First-principles data

NiV₆P [P3] / GGA-PBEsol / D(E) averaged from about 0.4 eV below to about 0.4 eV above EF 1.103 states/eV per atom / VRH shear modulus G 107.8 GPa / VRH Young's modulus 277.9 GPa / largest normal-mode wavenumber at the simulation cell's Brillouin-zone center 346.0 1/cm / E − E(Pm-3 ordering) -27.98 meV per atom / Voigt-Reuss-Hill Poisson ratio ν_VRH 0.290
EuF₃ [P6₃/m] / HSE / magnetization M 1.50 μ_B/atom
Zr5Ti3Co2Ag6 [I4mm], at 2.5 GPa / GGA-PBEsol / computed E_gap 0.00 eV
Co2Ag2Ir3 [Cm], -0.8% biaxial strain in the (001) plane / GGA-PBEsol / average volume per atom 13.7 Å^3/atom
Ru₈Si [I4/mmm] / optB88-vdW / D(E) averaged from about 0.2 eV below to about 0.2 eV above EF 0.942 states/eV per atom
NaCs₃Te₄ [Immm] / HSE / computed Eg^dir 1.512 eV
Mo₃Ta₂ [I4/mmm] / GGA-PBEsol / heat of formation -0.19 eV/atom
ZnHg₂Sb₂ [P3m1] / LDA / D(E) averaged from about 0.2 eV below to about 0.2 eV above EF 0.390 states/eV per atom
CH4N2Se [P4/nmm] / LDA (remark: doubtful: it relaxed to a cell whose proportions differ from the given one's by over 8%) / C33 58.79 GPa / C44 11.11 GPa / Voigt-Reuss-Hill Poisson ratio ν_VRH 0.323
RhTi₂ [I4/mmm], +3% uniaxial strain along [001] / revTPSS / D(E) averaged from about 0.2 eV below to about 0.2 eV above EF 0.459 states/eV per atom / mean Fermi velocity ⟨vF⟩ 4.229 10⁵ m/s
Cs4Ca2Cl4IBr3 [Amm2], -0.5% uniaxial strain along [010] / GGA-PBEsol / me* 0.36 m0
Sc5YN6 [P4/mmm] / GGA-PBEsol (remark: without LO-TO splitting) / maximum zone-center phonon frequency (no LO-TO splitting) 618 1/cm